[PBEsol] CsMgAgS2 (space group Cmme, #67): E_form = -1.04 eV per atom
[WC] PdAu7 (space group Fm-3m, #225): E_form = -0.04 eV per atom
[PBEsol] Li6BiSb (space group C2/m, #12): E_form = -0.60 eV per atom
[SevenNet-l3i5 (machine-learned potential)] Ti3AlO (space group Cmcm, #63): E_form = -1.26 eV per atom
[SevenNet-0 (machine-learned potential)] Y3IrCuNiAl3 (space group P-6, #174): E_form = -0.68 eV per atom
[r2SCAN+D4] B5N4P (space group I-4, #82): E_form = -0.82 eV per atom
[optB88-vdW] TiMoAl2 (space group Imm2, #44) (remark: doubtful: it includes the strain energy of another functional's geometry): E_form = -0.26 eV per atom
[SCAN+rVV10] Na5RuO4 (space group C2/m, #12) (remark: doubtful: it includes the strain energy of another functional's geometry): E_form = -1.50 eV per atom